At the r2SCAN+U and HSE06 level, BaYCuCoO5 (space group P4mm) shows a strongest infrared line of 334 cm-1, a strongest infrared line's intensity of 1644 km/mol, a total infrared intensity of 6517 km/mol and a highest polar longitudinal frequency of 666 cm-1. According to r2SCAN+rVV10 and r2SCAN, HgCdS2 (space group Pmn21) has a strongest infrared line of 209 cm-1, a strongest infrared line's intensity of 412 km/mol, a total infrared intensity of 1320 km/mol and a highest polar longitudinal frequency of 297 cm-1. At the r²SCAN level, YBiCu2O2Se2 (space group P4mm) shows a strongest infrared line of 312 cm-1, a strongest infrared line's intensity of 3361 km/mol, a total infrared intensity of 6567 km/mol and a highest polar longitudinal frequency of 533 cm-1. According to r2SCAN+rVV10 and r2SCAN, SbSiTe3 (space group R-3) has a strongest infrared line of 86 cm-1, a strongest infrared line's intensity of 804 km/mol, a total infrared intensity of 1976 km/mol and a highest polar longitudinal frequency of 352 cm-1.